Calculations on Cd2GeSiP4 (I-4) with r2SCANh yield a ΔH_f of -0.24 eV atom⁻¹.

Calculations on a neutral N vacancy defect (v_{N}) in Li2UN2 (lithium uranium nitride) (P-3m1) (N-rich chemical potentials) with r2SCAN+D4 yield a formation energy E_f of 4.35 eV.